compound; symmetry; method; remark; maximum atomic magnetic moment μ_max [μ_B]; magnetization [T]; min(E_non-FM) − EFM [meV per magnetic atom]
MnFe8Ga7Te8O48; C2; HSE06 hybrid DFT; -; 4.13; 0.09; -28
Br12NiSc7; R-3, no. 148; r2SCAN+rVV10; the magnetic order is undecided; 0.50; 0.02; 1
LiNiSbO4; P4122; HSE06 hybrid DFT; -; 1.70; 0.00; -2
FeGaMgO4; Imma, no. 74; r2SCAN+U; -; 4.03; 0.00; -10